| compound | space group | system | method | activation barrier for chlorine vacancy migration in three dimensions [eV] |
|---|---|---|---|---|
| orthorhombic CsPbCl3 | Pnma | ion: Cl, by: vacancy, directions: 3 | r2SCAN+rVV10 (on a learned potential's structures, which DFT didn't relax again where its forces were small, with any size correction from that potential's own relaxations) | 0.24 |
| InTlCl2 | Fm-3m, cubic | ion: Cl, by: vacancy, directions: 3 | r2SCAN+rVV10 (on a learned potential's structures, which DFT didn't relax again where its forces were small, with any size correction from that potential's own relaxations) | 0.20 |